Calculated properties

monoclinic Ag2Cs3KSb2 (Pm), -1.5% biaxial strain in the (001) plane by GGA-PBE => atomic volume 41.5 Å^3/atom